DFT results

| Compound | Symmetry | System | Theory | Remark | Maximum local spin moment [μB] |
|---|---|---|---|---|---|
| C$_6$H$_{15}$Cl$_3$CuN$_2$O | #33 | at 1.5 GPa | HLE17 | - | 0.501 |
| CoSn | #221 | on the lattice of CoAl | r2SCAN-L | doubtful | 0.016 |